At the DFT (PBEsol) level, a H dopant on an O site (4-fold site) in hexagonal lanthanum(III) oxide (1/27 substitution) (remark: doubtful) shows a net spin magnetic moment per cell of 0.218 μ_B and a maximum atom-resolved spin moment of 0.006 μ_B.